First-principles data

- InGaZnO$_4$ (amorphous, low density, 4.75 g/cm³), O atom (bonded to 2 In and 1 Zn; 3.50 Å from the defect) at an O vacancy holding two H (charge +2; as one H on metal and a hydroxyl; the missing O was bonded to 1 In and 3 Zn; nearest metals Zn at 1.9 Å, In at 1.9 Å, Zn at 2.0 Å, Zn at 3.1 Å and Zn at 3.2 Å): r²SCAN (remark: such values missed their lab check; a learned potential made the glass) oxygen-17 quadrupolar coupling C_Q -4.61 MHz, quadrupolar asymmetry parameter η$_Q$ 0.69
- amorphous SiO$_2$ surface with an OH density of 4.1 nm⁻², reaction O-H* + Si(nPr)(OMe)3 → O-Si(nPr)(OMe)2* + MeOH (Si(nPr)(OMe)3 = trimethoxy(propyl)silane), 1.45 nm² cell: optB88-vdW//r2SCAN+rVV10 (remark: not checked against measurements; one patch of a glass that a learned potential made; the slab has a lower form) reaction energy to the adsorbed products, relative to the separated reactants -1.44 eV, overall energy change of reaction from isolated reactants to isolated products -1.02 eV, gaseous product desorption energy 0.43 eV
- cubic nickel monoaluminide (NiAl) in Pm$\bar{3}$m, #221, Ru$_{Al}$: PBEsol on r2SCAN geometries (remark: not checked against measurements) solution energy of Ru relative to bulk Ru and bulk Al 2.16 eV
- the gas-phase dissociative ionization e⁻ + TiCl3(NHtBu) → TiCl2(NHtBu)⁺ (rearranged) + Cl + 2 e⁻: r2SCAN-D4//ωB97X-D3(BJ) (remark: not checked against measurements) thermochemical threshold at 0 K 11.49 eV